We ran DFT (r2SCAN) on Ti7N8 (Fmm2, orthorhombic) and found that its G is 173 GPa and its tensile modulus is 423 GPa.